Calculated properties

compound & space group & system & method & remark & result \\
\hline
Ge$_{7}$C & Pmm2, #25 & - & r2SCAN+rVV10 & - & density of electronic states g(E) within roughly 0.4 eV on either side of the Fermi level 0.064 states/eV per atom \\
Sc$_{2}$IrNi$_{3}$ & R-3m, #166 & Va$_{\mathrm{Ni}}^{0}$ center, 24-atom supercell, elemental reference states & rMS-RPBEl & doubtful: it includes the strain energy of another functional's geometry & E$_{form}$ 2.15 eV \\
GaAl7As8 & Amm2 & Si substituting for Al (site 4 of 4), 1 in 21 & r2SCAN+D3(BJ)+SOC & doubtful: it includes the strain energy of another functional's geometry & substitution energy 2.09 eV \\
BGO (Bi$_{4}$Ge$_{3}$O$_{12}$) & - & Na$_{\mathrm{Bi}}$ center, 1/8 substitution & DFT (r2SCAN) & - & cell length a 10.49 angstrom; mean dopant-site bond length (CN = 3) 2.397 angstrom; per-atom volume change ΔV/V$_{0}$ -1.572 % \\